Computed values

1. Ru(0001) with one hcp-bound O atom per four top-layer Ru atoms (2×2 periodicity), intact adsorbed TiI4, coverage 0.99 × 10¹⁴ cm⁻²: r²SCAN on r²SCAN+rVV10 geometries (remark: partly dissociated, with a bond stretched by over 18%; at best metastable, as a reacted form is lower; a bond of the surface opens) work function with the adsorbate 5.14 eV
2. pristine Mo(110), reacted MoF6 (split into F4Mo (on Mo) and 2 × F (on Mo)), coverage 0.89 × 10¹⁴ cm⁻²: r²SCAN on r²SCAN+rVV10 geometries (remark: other products may be lower) work function with the adsorbate 4.93 eV